DFT results

polar orthorhombic (Pca21) HfO2 ((001) film at +3% biaxial strain) was studied in r2SCAN+rVV10 (remark: not checked against measurements), where its a lattice parameter equals 5.388 Å, its b-axis length equals 5.169 Å and its lattice constant c equals 4.965 Å.
Within DFT (PBEsol), orthorhombic CuS$_{2}$ (Pnnm) is found to have a unit-cell parameter a of 4.6493 Å, a b-axis length of 5.7371 Å and a lattice parameter c of 3.5483 Å.
Within DFT (LDA), zinc blende Al0.75Sc0.25N with Ca on 12.5% of the cation sites and compensating vacancies on 4.17% of the N sites (stress-free, one quasi-random Al30Sc12Ca6N46 cell) (remark: not checked against measurements) is found to have an a lattice parameter of 4.545 Å.
w-AlN:Yb with Yb at 33.3% of cation sites (unstressed, disorder represented by a single Al$_{32}$Yb$_{16}$N$_{48}$ quasirandom cell) was studied in DFT (PBEsol) (remark: not checked against measurements), where its a lattice parameter equals 3.329 Å and its lattice constant c equals 5.114 Å.
Li and Y co-doped wurtzite ZnO (16.7% and 16.7% of cation sites, respectively) (unstressed, disorder represented by a single Zn$_{32}$Li$_{8}$Y$_{8}$O$_{48}$ quasirandom cell) was studied in DFT (r2SCAN) (remark: not checked against measurements), where its a lattice parameter equals 3.342 Å and its lattice constant c equals 5.087 Å.
Within DFT (LDA), polar orthorhombic (Pca21) Hf0.5Zr0.5O2 with Sc on 6.25% of the cation sites and Ta on 6.25% of the cation sites (stress-free, one quasi-random Hf14Zr14Sc2Ta2O64 cell) (remark: not checked against measurements) is found to have an a lattice parameter of 5.187 Å, a b-axis length of 4.982 Å and a lattice constant c of 5.003 Å.
polar orthorhombic (Pca21) Hf0.5Zr0.5O2 with Mg on 3.12% of the cation sites and compensating vacancies on 1.56% of the O sites ((001) film at 0% biaxial strain, one quasi-random Zr16Hf15MgO63 cell) was studied in DFT (LDA) (remark: not checked against measurements), where its a lattice parameter equals 5.188 Å, its b-axis length equals 4.996 Å and its lattice constant c equals 5.026 Å.
orthorhombic NbRh (Pmma) was studied in RPBE (remark: the lattice has imaginary phonons at 295 K in one or more functionals), where its unit-cell parameter a equals 13.8285 Å, its b-axis length equals 2.8754 Å and its lattice parameter c equals 4.8762 Å.
orthorhombic SrIrIn$_{4}$ (Pmma) (b < c < a) was studied in DFT (r2SCAN), where its unit-cell parameter a equals 8.696 Å, its b-axis length equals 4.344 Å and its lattice parameter c equals 7.699 Å.
Within DFT (r2SCAN), Hf$_{0.5}$Zr$_{0.5}$O$_{2}$ (Pca2₁) doped with Ce at 6.25% of the cation sublattice ((001) epitaxial film, +2% biaxial strain, alloy modeled by one Hf$_{15}$Zr$_{15}$Ce$_{2}$O$_{64}$ SQS) (remark: not checked against measurements) is found to have an a lattice parameter of 5.392 Å, a b-axis length of 5.180 Å and a lattice constant c of 5.051 Å.
Within DFT (LDA), perovskite-phase SrTiO$_{3}$ with La occupying 6 of the Sr sites and Al occupying 6 of the Ti sites in 8 formula units (one quasi-random cell, stress-free, space group Ama2, pseudocubic axes a ≤ b ≤ c) (remark: not checked against measurements) is found to have a unit cell parameter a of 3.769 Å, a cell length b of 3.781 Å, a lattice parameter c of 3.781 Å, a cell volume divided by the number of formula units of 53.87 Å^3, a mean angle subtended at a shared anion by adjacent octahedral cations of 168.7 deg and a max(abs(α − 90°), abs(β − 90°), abs(γ − 90°)) of 0.3 deg.
Within r2SCAN+rVV10, perovskite-type PbTiO$_{3}$ ((001) film at +3% biaxial strain, space group Pmc21, pseudocubic axes a ≤ b) (remark: not checked against measurements; functionals give different space groups) is found to have a unit cell parameter a of 4.106 Å, a cell length b of 4.106 Å, a lattice parameter c of 3.810 Å, a cell volume divided by the number of formula units of 64.23 Å^3 and a mean angle subtended at a shared anion by adjacent octahedral cations of 164.0 deg.
rock salt AlN with Sc on 16.7% of the cation sites (stress-free, one quasi-random Al40Sc8N48 cell) was studied in DFT (PBEsol), where its a lattice parameter equals 4.131 Å.
Zn and Si co-doped wurtzite AlN (16.7% and 16.7% of cation sites, respectively) ((0001) epitaxial film, +2% biaxial strain, alloy modeled by one Al$_{32}$Zn$_{8}$Si$_{8}$N$_{48}$ SQS) was studied in DFT (LDA) (remark: not checked against measurements), where its a lattice parameter equals 3.141 Å and its lattice constant c equals 4.907 Å.
germanium-doped wurtzite Al$_{0.75}$Sc$_{0.25}$N (18.8% of the cation sites) with 6.25% compensating cation vacancies (unstressed, disorder represented by a single Al$_{24}$Sc$_{12}$Ge$_{9}$N$_{48}$ quasirandom cell) was studied in DFT (r2SCAN) (remark: not checked against measurements), where its a lattice parameter equals 3.257 Å and its lattice constant c equals 4.983 Å.
Within DFT (LDA), zinc blende GaN doped with Hf on 18.8% of cation sites, charge-compensated by cation vacancies on 6.25% of cation sites (unstressed, disorder represented by a single Ga$_{36}$Hf$_{9}$N$_{48}$ quasirandom cell) (remark: not checked against measurements) is found to have an a lattice parameter of 4.528 Å.